TiTe2, sheet
functional: AM05
remark: doubtful
work function φ: 4.77 eV